compound  symmetry  case  theory  remark  result
AlBAs2  R3m  +1.5% uniaxial strain along [0001]  PET-OMAD-S (machine-learned potential)  -  lowest optical-branch frequency at the BZ center (negative for an imaginary mode) 93.36 cm^-1
cubic NiSi<sub>2</sub>  Fm-3m  -  rSCAN  -  DOS near E<sub>F</sub> (about ±0.2 eV) 0.270 states/eV per atom; ⟨v<sub>F</sub>⟩ 7.181 10⁵ m/s
Mn2P2O7  P21/c  +1.6% biaxial strain in the (001) plane  RPBE  not the ground state  conduction-band effective mass 3.46 m₀
rhombohedral Al<sub>2</sub>Mg<sub>3</sub>O<sub>6</sub>  R3m  biaxially strained by +0.8% in the (0001) plane  DFT-PBEsol  -  a-axis length 3.174 Å; lattice parameter c 40.19 Å; mass density 3.167 g/cm3; mean nearest-neighbour distance 1.926 Å; minimum first-shell coordination distance d<sub>min</sub> of O 1.832 Å; longest O bond length in the first coordination shell 2.046 Å
HfNbO4  Pmn21  -  DFT-PBEsol  -  DOS near E<sub>F</sub> (about ±0.4 eV) 0.486 states/eV per atom
Sn<sub>2</sub>TiZrS<sub>8</sub>  -  2D sheet, isotropic in-plane strain of -1.5%  MACE-MPA-0 (machine-learned potential)  -  strain energy E<sub>s</sub> 4.928 meV per atom; average in-plane stress σ<sub>2D</sub> (+ tensile, − compressive) -1.392 N/m
HfS<sub>2</sub>  -  2D sheet, isotropic in-plane strain of +3%  LDA (VWN)  -  calculated E<sub>g</sub>^dir 1.939 eV
tetragonal Rb<sub>6</sub>O<sub>2</sub>ClI  P4/mmm  -  DFT-PBE  -  m<sub>h</sub>* (harmonic average over directions) 1.029 m₀